Calculated properties

Al on Si's site in ZrSiO4 (I41/amd) (net spin 1 μB at charge 0 and 0 μB at charge -1) was studied in DD-r²SCAN (remark: the same atoms are lower as another defect; such values missed their lab check), where its emission width at 0 K (electron capture at charge 0) equals 0.64 eV. The Zn_In–V_In complex in cubic In₂O₃ (6-fold O-coordinated In site (mean distance 2.18 Å) and 6-fold O-coordinated In site (mean distance 2.19 Å), total magnetic moment 3 μB for q = +1 and 2 μB for q = 0) was studied in HSE (remark: the same atoms are lower as another defect; the spin is unsure; such values missed their lab check), where its emission width at 0 K (electron capture at charge +1) equals 0.47 eV. The Al_Si–Te_Si complex in Si (net magnetization 0 μB (q = +1), 1 μB (q = 0)) was studied in r²SCAN (remark: depends on the cell's size; such values missed their lab check), where its emission width at 0 K (hole capture at charge 0) equals 0.05 eV. Within HISS, the Os_Ga defect in GaAs (net magnetization 1 μB (q = 0), 2 μB (q = -1)) (remark: the spin is unsure; such values missed their lab check) is found to have an emission width at 0 K (electron capture at charge 0) of 0.12 eV and an emission width at 0 K (hole capture at charge -1) of 0.12 eV. The Nᵢ defect in monoclinic ZrO₂ (P2₁/c) (net magnetization 1 μB (q = +2), 0 μB (q = +1)) was studied in HSE (remark: such values missed their lab check), where its emission width at 0 K (electron capture at charge +2) equals 0.46 eV. Within HISS, the Ni_La defect in hexagonal La₂O₃ (P-3m1) (spin state with total moment 2 μB for defect charge -1 and 1 μB for defect charge -2, metastable form of the defect at charge -1) (remark: it has rearranged away from the named sites; the host also self-traps holes; such values missed their lab check) is found to have an emission width at 0 K (hole capture at charge -2) of 0.50 eV. Within DD-r²SCAN, the V_O–V_O complex in alpha-Al₂O₃ (net magnetization 1 μB (q = +1), 0 μB (q = 0)) (remark: such values missed their lab check) is found to have an emission width at 0 K (electron capture at charge +1) of 0.68 eV and an emission width at 0 K (hole capture at charge 0) of 0.70 eV. The Ag_Zn–V_Zn complex in ZnO (net magnetization 1 μB (q = 0), 0 μB (q = -1)) was studied in HSE (remark: a lower electronic state was found; such values missed their lab check), where its emission width at 0 K (electron capture at charge 0) equals 0.44 eV. Within r²SCAN, the B_C–Mg_Si complex in 4H-SiC (C(k) and Si(k) sites, spin moment 2 μB in the +1 charge state and 1 μB in the 0 charge state, with the 0 state in a metastable geometry) (remark: one charge is never the lowest (negative U); such values missed their lab check) is found to have an emission width at 0 K (hole capture at charge 0) of 0.37 eV. Within HSE, the As_Si–C_O complex in α-quartz SiO₂ (P3₂21) (spin state with total moment 2 μB for defect charge +3 and 1 μB for defect charge +2, metastable form of the defect at charge +2) (remark: it has rearranged away from the named sites; one charge is never the lowest (negative U); the same atoms are lower as another defect; the spin is unsure; the pair isn't bound at some charges; an unsure charge correction; such values missed their lab check) is found to have an emission width at 0 K (electron capture at charge +3) of 0.64 eV. Within HISS, the Ni_B defect in cubic BN (net magnetization 3 μB (q = 0), 2 μB (q = -1)) (remark: such values missed their lab check) is found to have an emission width at 0 K (electron capture at charge 0) of 0.54 eV and an emission width at 0 K (hole capture at charge -1) of 0.52 eV. The Lu_Hf–V_O complex in m-HfO₂ (at the O site with 3 Hf neighbors (average distance 2.08 Å), spin moment 0 μB in the +1 charge state and 1 μB in the 0 charge state, with the 0 charge state in a metastable structure) was studied in r²SCAN (remark: the host also self-traps holes; such values missed their lab check), where its emission width at 0 K (hole capture at charge 0) equals 0.50 eV. The Fe_Al defect in AlN (net magnetization 5 μB (q = 0), 4 μB (q = -1)) was studied in DD-r²SCAN (remark: such values missed their lab check), where its emission width at 0 K (electron capture at charge 0) equals 0.60 eV and its emission width at 0 K (hole capture at charge -1) equals 0.60 eV. Y on Ca's site in CaF2 (Fm-3m) (net spin 1 μB at charge 0 and 0 μB at charge -1, in a metastable form at charge 0) was studied in HISS (remark: one charge is never the lowest (negative U); such values missed their lab check), where its emission width at 0 K (hole capture at charge -1) equals 0.59 eV. Within DD-r²SCAN, a vacancy of O in wurtzite BeO (P63mc) (net spin 1 μB at charge -1 and 0 μB at charge -2) (remark: one charge is never the lowest (negative U); a lower electronic state was found; such values missed their lab check) is found to have an emission width at 0 K (hole capture at charge -2) of 0.73 eV. Within HSE, P on O's site in beta-Ga2O3 (C2/m) (on the O site with 3 Ga neighbours at a mean 1.91 Å, net spin 1 μB at charge 0 and 0 μB at charge -1) (remark: one charge is never the lowest (negative U); the host also self-traps holes; such values missed their lab check) is found to have an emission width at 0 K (hole capture at charge -1) of 0.48 eV. Within r²SCAN, Cu on Si's site in zinc-blende SiGe (F-43m) (an ordered alloy, net spin 1 μB at charge 0 and 0 μB at charge -1) (remark: the spin is unsure; such values missed their lab check) is found to have an emission width at 0 K (hole capture at charge -1) of 0.03 eV. The Sc_Hf defect in ZrHfO₄ (Pc) (net magnetization 1 μB (q = 0), 0 μB (q = -1)) was studied in HISS (remark: the same atoms are lower as another defect; such values missed their lab check), where its emission width at 0 K (electron capture at charge 0) equals 0.58 eV. Within HISS, the Sn_C–V_C complex in cubic diamond (C) (net magnetization 1 μB (q = +1), 2 μB (q = 0)) (remark: such values missed their lab check) is found to have an emission width at 0 K (electron capture at charge +1) of 0.19 eV and an emission width at 0 K (hole capture at charge 0) of 0.18 eV. Within HSE, interstitial O next to interstitial O in beta-Si3N4 (P63/m) (net spin 0 μB at charge 0 and 1 μB at charge -1, in a metastable form at charge -1) (remark: a lower electronic state was found; such values missed their lab check) is found to have an emission width at 0 K (electron capture at charge 0) of 0.55 eV and an emission width at 0 K (hole capture at charge -1) of 0.55 eV. The Rh_Ga defect in CuAu-type GaInAs₂ (net magnetization 1 μB (q = +1), 2 μB (q = 0)) was studied in DD-r²SCAN (remark: the spin is unsure; such values missed their lab check), where its emission width at 0 K (electron capture at charge +1) equals 0.10 eV and its emission width at 0 K (hole capture at charge 0) equals 0.09 eV. Ni on Sn's site in rutile SnO2 (P42/mnm) (net spin 3 μB at charge -1 and 2 μB at charge -2) was studied in HISS (remark: the spin is unsure; such values missed their lab check), where its emission width at 0 K (electron capture at charge -1) equals 0.55 eV and its emission width at 0 K (hole capture at charge -2) equals 0.55 eV. Within r²SCAN, the S_Ge–Sn_Ge complex in Ge (net magnetization 0 μB (q = +2), 1 μB (q = +1)) (remark: depends on the cell's size; such values missed their lab check) is found to have an emission width at 0 K (electron capture at charge +2) of 0.04 eV. Within HSE, Fe on Ga's site next to a vacancy of N in wurtzite GaN (P63mc) (net spin 5 μB at charge +1 and 4 μB at charge 0) (remark: such values missed their lab check) is found to have an emission width at 0 K (electron capture at charge +1) of 0.37 eV and an emission width at 0 K (hole capture at charge 0) of 0.38 eV. Within HISS, the Ta_Ga defect in GaP (net magnetization 2 μB (q = 0), 1 μB (q = -1)) (remark: the spin is unsure; one charge would lose its carrier to a band; such values missed their lab check) is found to have an emission width at 0 K (hole capture at charge -1) of 0.12 eV. Within r²SCAN, the Sn_Y defect in cubic Y₂O₃ (Y site surrounded by 6 O atoms averaging 2.28 Å away, m_tot(q = -1) = 0 μB, m_tot(q = -2) = 1 μB) (remark: one charge is never the lowest (negative U); the host also self-traps holes; such values missed their lab check) is found to have an emission width at 0 K (hole capture at charge -2) of 0.46 eV. Within HSE, the Co_Si defect in sinoite (Si₂N₂O) (net magnetization 5 μB (q = 0), 4 μB (q = -1)) (remark: such values missed their lab check) is found to have an emission width at 0 K (electron capture at charge 0) of 0.55 eV.